First-principles data

crystal & symmetry & case & theory & result & expt. \\
\hline
Mn₂FeOsO₆ & R3 & - & r²SCAN+U & mass density 6.84 g/cm³ & - \\
NiCuAg₃ & Pbcm & - & r²SCAN & mass density 10.00 g/cm³; signed distance to the hull of all other phases (positive above) 25 meV atom⁻¹; E_coh 3.41 eV/atom; density of states at the Fermi energy 0.49 per eV per atom & - \\
Au₂(Se₂)₂(S₂O₆) & C2/m & NM calculation & r²SCAN+rVV10 & mass density 5.69 g/cm³; E_coh 3.63 eV/atom & - \\
Mg2Be(CN2)3 & Pc & - & r²SCAN+rVV10 & mass density 2.42 g/cm³; signed distance to the hull of all other phases (positive above) 52 meV atom⁻¹; E_coh 5.64 eV/atom & - \\
Cs9(CN)2I7 & Immm & - & r²SCAN & mass density 3.50 g/cm³; signed distance to the hull of all other phases (positive above) 45 meV atom⁻¹; E_coh 3.33 eV/atom & - \\
Tl2Sn2TaO5 & P1 & - & r²SCAN & mass density 7.66 g/cm³; signed distance to the hull of all other phases (positive above) 133 meV atom⁻¹; E_coh 4.95 eV/atom; density of states at the Fermi energy 0.07 per eV per atom & - \\
FeO & C2/c & - & r²SCAN+U & mass density 5.79 g/cm³; signed distance to the hull of all other phases (positive above) 14 meV atom⁻¹ & FeO (cubic, Fm-3m): density = 5700 kg/m³ (298 K) \\
Sr2ZrSe4 & Pbam & - & r²SCAN+rVV10 & mass density 4.91 g/cm³; signed distance to the hull of all other phases (positive above) 34 meV atom⁻¹; E_coh 4.96 eV/atom & - \\
Rb₂BaTe₂O₈ & P-1 & - & r²SCAN & mass density 4.58 g/cm³; E_coh 4.03 eV/atom & - \\
Ti₂AuGa & I-4m2 & - & r²SCAN & mass density 9.17 g/cm³; signed distance to the hull of all other phases (positive above) 116 meV atom⁻¹; E_coh 4.30 eV/atom; density of states at the Fermi energy 0.65 per eV per atom & - \\
TaPtGa & F-43m & - & r²SCAN & mass density 13.60 g/cm³; E_coh 6.15 eV/atom & - \\
Ru3Pd & Pm-3m & - & r²SCAN & mass density 12.32 g/cm³; signed distance to the hull of all other phases (positive above) 259 meV atom⁻¹; E_coh 5.49 eV/atom; density of states at the Fermi energy 1.21 per eV per atom & - \\
Al2TeS5 & Pmc21 & - & r²SCAN+rVV10 & mass density 3.12 g/cm³; signed distance to the hull of all other phases (positive above) 162 meV atom⁻¹; E_coh 3.80 eV/atom & - \\
CuMg2O3 & Immm & - & r²SCAN+U & mass density 4.74 g/cm³; signed distance to the hull of all other phases (positive above) 66 meV atom⁻¹ & - \\
Mn5PtAs2 & P-4m2 & - & r²SCAN+rVV10 & mass density 8.43 g/cm³; signed distance to the hull of all other phases (positive above) 39 meV atom⁻¹; E_coh 4.13 eV/atom; density of states at the Fermi energy 0.31 per eV per atom & - \\
HfMnNiZn₂Ge₄ & P3m1 & - & r²SCAN & mass density 7.27 g/cm³; signed distance to the hull of all other phases (positive above) 41 meV atom⁻¹; E_coh 3.91 eV/atom & - \\
Sr₃ZnPb₂Sn & Imm2 & - & r²SCAN & mass density 6.13 g/cm³; signed distance to the hull of all other phases (positive above) 50 meV atom⁻¹; E_coh 2.87 eV/atom; density of states at the Fermi energy 0.28 per eV per atom & - \\
Ag₂SiO₃ & P2₁2₁2₁ & NM calculation & r²SCAN & mass density 6.01 g/cm³; E_coh 4.73 eV/atom & Ag2SiO3 (orthorhombic, P212121): density = 6070 kg/m³ \\
SrTeF₆ & I-4 & - & r²SCAN & mass density 3.32 g/cm³; signed distance to the hull of all other phases (positive above) 52 meV atom⁻¹; E_coh 4.12 eV/atom & - \\
Ba₂MoO₄ & Immm & - & r²SCAN+U & mass density 6.52 g/cm³; signed distance to the hull of all other phases (positive above) 14 meV atom⁻¹; density of states at the Fermi energy 0.11 per eV per atom & - \\
Hf2Ni3Si4 & Cmce & - & r²SCAN & mass density 8.98 g/cm³; signed distance to the hull of all other phases (positive above) -4 meV atom⁻¹; E_coh 5.80 eV/atom; density of states at the Fermi energy 0.33 per eV per atom & - \\
ScBe₄C₂N & P2₁/m & - & r²SCAN & mass density 3.12 g/cm³; signed distance to the hull of all other phases (positive above) 47 meV atom⁻¹; E_coh 5.62 eV/atom & - \\
LaTe₃ & Cmcm & - & r²SCAN+rVV10 & mass density 6.70 g/cm³; E_coh 4.19 eV/atom; density of states at the Fermi energy 0.196 per eV per atom & density = 6.88 g/cm³ (orthorhombic (pseudotetragonal)) \\
InSi & P-3m1 & - & r²SCAN & mass density 4.98 g/cm³; E_coh 3.53 eV/atom; density of states at the Fermi energy 0.21 per eV per atom & - \\